Calculations on WNi (space group P4/mmm) (-2.4% biaxial strain in the (001) plane) with PBEsol yield a minimum optical phonon frequency ω_min at the Γ point (imaginary modes negative) of 176.1 cm⁻¹.
With PBEsol, we obtain for ThRh2Si2 (space group I4/mmm) (+2.4% biaxial strain in the (100) plane) a minimum optical phonon frequency ω_min at the Γ point (imaginary modes negative) of 110.2 cm⁻¹.
With PBEsol, we obtain for Cs2TiCl3Br3 (space group R3m) a minimum optical phonon frequency ω_min at the Γ point (imaginary modes negative) of 39.05 cm⁻¹ and an average high-frequency dielectric constant of 3.690.
Calculations on Ge2NbZrO6 (space group P4/mmm) with SevenNet-0 (machine-learned potential) yield a minimum optical phonon frequency ω_min at the Γ point (imaginary modes negative) of -340.6 cm⁻¹.
Calculations on alpha-molybdenum disilicide (space group I4/mmm) (-1.5% biaxial strain in the (110) plane) with PBE yield a minimum optical phonon frequency ω_min at the Γ point (imaginary modes negative) of 261.2 cm⁻¹.
With PET-MAD-S 1.6 (machine-learned potential), we obtain for TiNbAl6 (space group C2/m) a minimum optical phonon frequency ω_min at the Γ point (imaginary modes negative) of 169.5 cm⁻¹.
With MACE-MPA-0 (machine-learned potential), we obtain for Hf2ZrCr2N5 (space group R3m) a minimum optical phonon frequency ω_min at the Γ point (imaginary modes negative) of 77.99 cm⁻¹.
With MACE-MPA-0 (machine-learned potential), we obtain for FeNi3B4 (space group Pm) a minimum optical phonon frequency ω_min at the Γ point (imaginary modes negative) of 145.8 cm⁻¹.
Calculations on Al6P2As3Sb (space group Cm) (+0.8% uniaxial strain along [001]) with PBE yield a minimum optical phonon frequency ω_min at the Γ point (imaginary modes negative) of 74.81 cm⁻¹.
With PBE, we obtain for AlBNP (space group P3m1) a minimum optical phonon frequency ω_min at the Γ point (imaginary modes negative) of 184.1 cm⁻¹.
With rigid-ion Morse (force field), we obtain for ZrGeO4 (zirconium germanate) (space group Pmn2_1) a minimum optical phonon frequency ω_min at the Γ point (imaginary modes negative) of 95.44 cm⁻¹.
Calculations on GaSb3N4 (space group P-43m) with r²SCAN yield a minimum optical phonon frequency ω_min at the Γ point (imaginary modes negative) of -303.9 cm⁻¹.
With PBEsol+D3(BJ), we obtain for MgZnSe2 (space group P3m1) a minimum optical phonon frequency ω_min at the Γ point (imaginary modes negative) of 49.09 cm⁻¹.
With PBEsol, we obtain for a two-dimensional (2D) nanosheet of NiClI a minimum optical phonon frequency ω_min at the Γ point (imaginary modes negative) of 110.4 cm⁻¹.
Calculations on Hg2SSe (space group R3m) with LDA yield a minimum optical phonon frequency ω_min at the Γ point (imaginary modes negative) of 17.09 cm⁻¹.
Calculations on WNi2Al (space group Fm-3m) with MACE-MPA-0 (machine-learned potential) yield a minimum optical phonon frequency ω_min at the Γ point (imaginary modes negative) of 109.3 cm⁻¹.
With rev-vdW-DF2, we obtain for Ge2SiC (space group P-6m2) (at 1.5 GPa) a minimum optical phonon frequency ω_min at the Γ point (imaginary modes negative) of -208.2 cm⁻¹.
Calculations on SbTaC2 (space group R3m) with r2SCAN+rVV10 yield a minimum optical phonon frequency ω_min at the Γ point (imaginary modes negative) of 75.54 cm⁻¹.
With PET-MAD-S 1.6 (machine-learned potential), we obtain for TaMoRe2 (space group P2/m) a minimum optical phonon frequency ω_min at the Γ point (imaginary modes negative) of 75.28 cm⁻¹.
With PBEsol, we obtain for a two-dimensional (2D) nanosheet of Ge2SSe (+1% biaxial strain in its plane) a minimum optical phonon frequency ω_min at the Γ point (imaginary modes negative) of 74.53 cm⁻¹.
With PBEsol, we obtain for YCoGa5 (space group P4/mmm) (at 6 GPa) a minimum optical phonon frequency ω_min at the Γ point (imaginary modes negative) of 90.15 cm⁻¹.
Calculations on LiGa3 (space group Pm-3m) (on the lattice of LiAl3) with PET-MAD-S 1.6 (machine-learned potential) yield a minimum optical phonon frequency ω_min at the Γ point (imaginary modes negative) of 86.01 cm⁻¹.
Calculations on TaW2 (space group Fmmm) with r²SCAN yield a minimum optical phonon frequency ω_min at the Γ point (imaginary modes negative) of 121.5 cm⁻¹.
With PET-OMAD-S+D3(BJ) (machine-learned potential), we obtain for Sn3GeS4Se4 (space group P-3m1) a minimum optical phonon frequency ω_min at the Γ point (imaginary modes negative) of 23.67 cm⁻¹.